Within hybrid DFT (HSE06), the (100) surface of LaSnSe in P4/nmm (8.4 Å film) (remark: doubtful: it includes the strain energy of another functional's geometry) is found to have a surface energy of 0.8 J/m². a Hf3 Ni2 Ta1(110) slab in Fmm2 (8.8 Å film) was studied in DFT-PBEsol, where its surface energy equals 2.3 J/m². Within SCAN, a Cd1 O2 Rb2(010) slab in Pbcn (9.5 Å film) (remark: doubtful: it includes the strain energy of another functional's geometry) is found to have a surface energy of 0.6 J/m². Within DFT (r2SCAN), a La6 Nb1 O12(10-11) slab in R-3 (13.2 Å film) is found to have a surface energy of 1.0 J/m². Within SevenNet-l3i5 (machine-learned potential), an Al2 Pd8 Sb1(100) slab in C2/m (19.8 Å film) is found to have a surface energy of 1.5 J/m². Within DFT-PBEsol, the (11-20) surface of NiAgBi2 in P-3m1 (12.9 Å film) is found to have a surface energy of 0.8 J/m². The (100) surface of PtPb2 in I4/mcm (13.9 Å film) was studied in SevenNet-l3i5 (machine-learned potential), where its surface energy equals 0.3 J/m². a Pd1 Sr1 Te1(110) slab in I4₁md (4.7 Å film) was studied in SCAN+rVV10 (remark: doubtful: it includes the strain energy of another functional's geometry), where its surface energy equals 0.7 J/m². a Cs4 Cu1 Rb1 Sb2(11-20) slab in R-3m (12.7 Å film) was studied in PET-OMAD-S (machine-learned potential), where its surface energy equals 0.2 J/m². a CuPt-ordered InGaSb₂(11-20) slab in R3m (8.9 Å film) was studied in DFT (LDA) (remark: doubtful: it includes the strain energy of another functional's geometry), where its surface energy equals 0.5 J/m². an Al1 Ga3 Pt2 Sc2(010) slab in Cm (6.3 Å film) was studied in optB88-vdW (remark: doubtful: it includes the strain energy of another functional's geometry), where its surface energy equals 1.6 J/m². an As1 Sb4 Y5(110) slab in I4/mmm (12.1 Å film) was studied in DFT-PBEsol, where its surface energy equals 0.6 J/m². a K2 Na1 Nb1 Se4(001) slab in I-42m (10.9 Å film) was studied in DFT-PBEsol, where its surface energy equals 0.3 J/m². Within SevenNet-0 (machine-learned potential), the (110) surface of VIr3In2 in P4/mmm (6.2 Å film) is found to have a surface energy of 1.3 J/m². an Ag1 Ba1 Bi1(11-20) slab in P-6m2 (12.2 Å film) was studied in N12-SX (remark: doubtful: it includes the strain energy of another functional's geometry), where its surface energy equals 0.6 J/m². The (001) surface of MgV2O6 in C2/c (5.4 Å film) was studied in DFT (r2SCAN), where its surface energy equals 0.8 J/m².